Computed values

With r2SCAN + T-matrix and Boltzmann transport, we obtain for an erbium atom occupying an indium lattice site in zinc-blende InP (defect conc. 1E20/cm³, charge 0) (remark: this method missed its lab check) a lattice thermal conductivity at 300 K (with only the defect's mass change) of 38.9 W/(m K) and a lattice thermal conductivity at 300 K (with only the defect's force-constant change) of 29.5 W/(m K).

With HSE06 (partly with r2SCAN force constants) + T-matrix and Boltzmann transport, we obtain for an iodine atom occupying a carbon lattice site in 4H-SiC (4H, hexagonal carbon site, +3 charge state, electron-phonon scattering neglected, isotropic average) (remark: the same calculation in r2SCAN missed its lab check on dopants that give free carriers; the defect's scattering is probably a little low; from a small supercell, whose images affect the defect strongly) a lattice thermal conductivity at 300 K (1e17 defects/cm³) of 463 W/(m K), a lattice thermal conductivity at 300 K (1e18 defects/cm³) of 422 W/(m K), a lattice thermal conductivity at 300 K (1e19 defects/cm³) of 311 W/(m K) and a lattice thermal conductivity at 300 K (1e20 defects/cm³) of 142 W/(m K).

Calculations on Ag on Mg's site in MgO (Fm-3m) (charge -1, no free-carrier scattering) with PBEsol (partly with r2SCAN force constants) + T-matrix and Boltzmann transport (remark: the same calculation in r2SCAN missed its lab check on dopants that give free carriers; the defect's scattering is probably a little low) yield a lattice thermal conductivity at 300 K (1e17 defects/cm³) of 54.2 W/(m K), a lattice thermal conductivity at 300 K (1e18 defects/cm³) of 53.9 W/(m K), a lattice thermal conductivity at 300 K (1e19 defects/cm³) of 51.5 W/(m K), a lattice thermal conductivity at 300 K (1e20 defects/cm³) of 40.0 W/(m K) and a lattice thermal conductivity at 300 K (1e21 defects/cm³) of 17.4 W/(m K).

With HSE06 (partly with r2SCAN force constants) + T-matrix and Boltzmann transport, we obtain for interstitial Cl in diamond cubic Si (Fd-3m) (charge +1, no free-carrier scattering, 1e20 defects/cm³) (remark: the same calculation in r2SCAN missed its lab check on dopants that give free carriers; from a small supercell, whose images affect the defect strongly; rough, as an atom is too loosely held to be harmonic) a lattice thermal conductivity at 300 K (with only the defect's force-constant change, as if it had no mass) of 117 W/(m K).

Calculations on Al on Ga's site in zinc-blende GaSb (F-43m) (neutral, 1e20 defects/cm³) with PBEsol (partly with r2SCAN force constants) + T-matrix and Boltzmann transport (remark: the same calculation in r2SCAN missed its lab check; the host's gap nearly or wholly closes in this functional) yield a lattice thermal conductivity at 300 K (with only the defect's mass change) of 27.3 W/(m K) and a lattice thermal conductivity at 300 K (with only the defect's force-constant change) of 29.4 W/(m K).

Calculations on a germanium atom occupying a gallium lattice site in wurtzite GaN (P6_3mc) (defects of charge +1, no scattering by free electrons or holes, mean over crystal directions) with HSE06 (partly with r2SCAN force constants) + T-matrix and Boltzmann transport (remark: the same calculation in r2SCAN missed its lab check on dopants that give free carriers; the defect's scattering is probably a little low) yield a lattice thermal conductivity at 300 K (1e17 defects/cm³) of 239 W/(m K), a lattice thermal conductivity at 300 K (1e18 defects/cm³) of 238 W/(m K), a lattice thermal conductivity at 300 K (1e19 defects/cm³) of 235 W/(m K), a lattice thermal conductivity at 300 K (1e20 defects/cm³) of 212 W/(m K) and a lattice thermal conductivity at 300 K (1e21 defects/cm³) of 145 W/(m K).

Calculations on a hydrogen atom occupying an oxygen lattice site in monoclinic HfO2 (P2_1/c) (1×10²⁰ defects per cm³ of charge +1 on 3-coordinated O sites, excluding scattering by free carriers, axes a, b, c in order of increasing length) with HSE06 (partly with r2SCAN force constants) + T-matrix and Boltzmann transport (remark: the same calculation in r2SCAN missed its lab check on dopants that give free carriers; the defect's scattering is probably a little low; the host's anharmonic force constants fit less well than usual) yield a lattice thermal conductivity at 300 K (along a) of 12.4 W/(m K), a lattice thermal conductivity at 300 K (along b) of 13.1 W/(m K) and a lattice thermal conductivity at 300 K (perpendicular to a and b) of 10.6 W/(m K).

Calculations on a lanthanum atom occupying a zinc lattice site in rhombohedral GaInZnO4 (R3m) (ordered approximant, 1e20 defects/cc, each with charge +1, excl. free-carrier scattering, directional avg.) with PBEsol (partly with r2SCAN force constants) + T-matrix and Boltzmann transport (remark: the same calculation in r2SCAN missed its lab check on dopants that give free carriers; the real, disordered material conducts heat much less well) yield a lattice thermal conductivity at 300 K (with only the defect's mass change) of 20.1 W/(m K).

Calculations on S on P's site in zinc-blende BP (F-43m) (charge +1, no free-carrier scattering, 1e20 defects/cm³) with HSE06 (partly with r2SCAN force constants) + T-matrix and Boltzmann transport (remark: the same calculation in r2SCAN missed its lab check on dopants that give free carriers) yield a lattice thermal conductivity at 300 K (free paths limited by boundaries to 20 nm) of 34.7 W/(m K), a lattice thermal conductivity at 300 K (free paths limited by boundaries to 100 nm) of 108 W/(m K) and a lattice thermal conductivity at 300 K (free paths limited by boundaries to 1000 nm) of 290 W/(m K).

Calculations on a potassium substitutional in cubic diamond (C) (defect charge +1, spin moment 2 μB, phonon-electron scattering not included) with r2SCAN + T-matrix and Boltzmann transport (remark: this method missed its lab check on dopants that give free carriers; leaves out scattering by the defect's spin or reorientation) yield a lattice thermal conductivity at 300 K (1e17 defects/cm³) of 2320 W/(m K), a lattice thermal conductivity at 300 K (1e18 defects/cm³) of 2150 W/(m K), a lattice thermal conductivity at 300 K (1e19 defects/cm³) of 1450 W/(m K) and a lattice thermal conductivity at 300 K (1e20 defects/cm³) of 551 W/(m K).

With HSE06 (partly with r2SCAN force constants) + T-matrix and Boltzmann transport, we obtain for a hydrogen atom occupying a nitrogen lattice site in wurtzite AlN (P6_3mc) (defects of charge +2, no scattering by free electrons or holes, mean over crystal directions) (remark: the same calculation in r2SCAN missed its lab check on dopants that give free carriers; the defect's scattering is probably a little low) a lattice thermal conductivity at 300 K (1e17 defects/cm³) of 339 W/(m K), a lattice thermal conductivity at 300 K (1e18 defects/cm³) of 333 W/(m K), a lattice thermal conductivity at 300 K (1e19 defects/cm³) of 286 W/(m K), a lattice thermal conductivity at 300 K (1e20 defects/cm³) of 162 W/(m K) and a lattice thermal conductivity at 300 K (1e21 defects/cm³) of 63.1 W/(m K).

With r2SCAN + T-matrix and Boltzmann transport, we obtain for a phosphorus atom occupying an oxygen lattice site in B4 ZnO (neutral defect, S = 1/2, directionally averaged) (remark: this method missed its lab check; leaves out scattering by the defect's spin or reorientation; the change in the bonds probably reaches beyond the atoms calculated) a lattice thermal conductivity at 300 K (1e17 defects/cm³) of 48.0 W/(m K), a lattice thermal conductivity at 300 K (1e18 defects/cm³) of 47.5 W/(m K), a lattice thermal conductivity at 300 K (1e19 defects/cm³) of 43.6 W/(m K), a lattice thermal conductivity at 300 K (1e20 defects/cm³) of 28.5 W/(m K) and a lattice thermal conductivity at 300 K (1e21 defects/cm³) of 10.6 W/(m K).